Calculated properties

Within RPBE on r2SCAN geometries, vacancy-assisted antimony migration in TaC [Fm-3m] (occupying the C lattice site, associated with a missing C atom) (remark: not checked against measurements; may not be converged with the cell's size) is found to have a binding energy of the solute–vacancy pair (positive values mean binding) of 0.38 eV.

Within DFT (r2SCAN), vacancy-assisted gold migration in VN [P-6m2] (occupying the N lattice site, associated with a missing N atom) (remark: not checked against measurements) is found to have a binding energy of the solute–vacancy pair (positive values mean binding) of 1.26 eV.

Vacancy-assisted zirconium migration in W$_2$C [P-31m] (occupying the W lattice site, associated with a missing W atom) was studied in PBEsol on r2SCAN geometries (remark: not checked against measurements), where its binding energy of the solute–vacancy pair (positive values mean binding) equals 0.08 eV.

Within DFT (r2SCAN), Co migration by the vacancy mechanism in HfB2 [P6/mmm] (on Hf's site, paired with a vacancy of Hf) (remark: not checked against measurements; may not be converged with the cell's size) is found to have a binding energy of the solute–vacancy pair (positive values mean binding) of -0.06 eV.

Vacancy-assisted gold migration in Ta$_2$C [P-3m1] (occupying the Ta lattice site, associated with a missing Ta atom) was studied in optB86b-vdW on r2SCAN geometries (remark: not checked against measurements), where its binding energy of the solute–vacancy pair (positive values mean binding) equals 1.01 eV.

Within RPBE on r2SCAN geometries, vacancy-assisted sodium migration in Pd$_2$Si [P-62m] (occupying the Pd lattice site, associated with a missing Pd atom) (remark: not checked against measurements) is found to have a binding energy of the solute–vacancy pair (positive values mean binding) of 0.04 eV.

Within optB86b-vdW on r2SCAN geometries, vacancy-assisted calcium migration in Nb$_4$N$_3$ [I4/mmm] (occupying the Nb lattice site, associated with a missing Nb atom) (remark: not checked against measurements) is found to have a binding energy of the solute–vacancy pair (positive values mean binding) of 0.04 eV.

Within RPBE on r2SCAN geometries, vacancy-assisted antimony migration in AlNi [Pm-3m] (Sb substituting for Ni together with an Ni vacancy as the initial state, whose lowest-energy solute-vacancy complex places Sb on an Al site) (remark: not checked against measurements; may not be converged with the cell's size; the host rearranges differently round the pair and the lone vacancy) is found to have a binding energy of the solute–vacancy pair (positive values mean binding) of 0.56 eV.